SrCaIBr3 (P21/c, #14)
functional: r2SCAN+rVV10
volume: 32.7 A^3/atom

Sr3Sc2O5Cl2 (I4/mmm, #139)
functional: r²SCAN
r2SCAN high-frequency relative permittivity: 3.66

LuBi2O4I (P4/mmm)
functional: Boltzmann equation in r2SCAN
Tr(κL)/3 at 300 K from DFT (r2SCAN) and the Boltzmann transport equation: 4.80 W m-1 K-1

Ba2Au2Te (R-3m, #166)
functional: r2SCAN+rVV10
magnetization M: 0.00 Bohr magnetons per atom

RbNbS2 (R3m, #160)
functional: r²SCAN
magnetization M: 0.00 Bohr magnetons per atom

LiRu2Si2 (I4/mmm, #139)
functional: r²SCAN
calculated band-gap energy: 0.00 eV

Hf5NiSb3 (P63/mcm, #193)
functional: r2SCAN+rVV10
magnetization M: 0.00 Bohr magnetons per atom

Rh3Cd2Sn (P-3m1, #164)
functional: GGA-PBEsol
theoretical density: 11.30 g/cc
density of states at the Fermi level: 0.19 per eV per atom

NaYCr2O8 (I-4m2, #119)
functional: an optimally tuned hybrid (PBE-based)
tuned short-range Fock exchange fraction α: 20.1 %
spread Ω of the Wannier function used in the optimal tuning: 1.04 Å²

ThGa3 (Pm-3m, #221)
functional: r²SCAN
theoretical density: 8.58 g/cc
energy relative to competing phases: 94 meV atom⁻¹
E_coh per atom: 4.08 eV atom⁻¹
density of states at the Fermi level: 0.50 per eV per atom

SrTaN2 (P63/mmc)
functional: r²SCAN
remark: the magnetic order is undecided
magnetization M: 0.14 Bohr magnetons per atom

TlAg3Se2 (C2/m, #12)
functional: HSE
calculated band-gap energy: 1.07 eV